Computed values

Crystal	Case	Method	Remark	Energy cost of removing a neutral SiCl3 group with both fragment and surface held rigid [eV]
Si(111), with one H on each top Si atom, then modified (added HCl: 2.6 per nm²)	recoil ejection of SiCl3 from the surface, kick along the outward normal to the group SiCl3 as a whole, which has 1 Si-Si bond to the surface and whose Si lies 0.82 Å below the highest atom, 1.15 nm² cell at 0 K	RPBE on r2SCAN geometries	the same calculation in r2SCAN missed its lab check on differences between elements' cohesive energies	2.23